First-principles data

[PET-OMat-S+D3(BJ) (machine-learned potential)] BaAlGaSe4 [Ama2], -1.5% uniaxial strain along [001]: atomic volume = 28.3 Å³/atom
[r²SCAN] Ga4SnAs2Se [I-42m]: atomic volume = 24.8 Å³/atom
[GGA-PBEsol] Cl₄La₄SSe₃ [No. 6], +1.2% biaxial strain parallel to (001): atomic volume = 24.3 Å³/atom
[r2SCAN+rVV10] Ba₃O₈Sb₂ [No. 166], +1.2% biaxial strain parallel to (0001): atomic volume = 17.5 Å³/atom
[PET-OMat-S (machine-learned potential)] Fe5Ni [P4/mmm], +3% uniaxial strain along [001] (remark: not the ground state): atomic volume = 11.7 Å³/atom
[HSE] IInO₆Ra [No. 149]: atomic volume = 16.7 Å³/atom
[DFT-LDA] Al₃As₂P [No. 119], +0.8% biaxial strain parallel to (110): atomic volume = 21.8 Å³/atom
[HSE] AlCl₆Cs₂Li [No. 225], +1.5% biaxial strain parallel to (111): atomic volume = 26.8 Å³/atom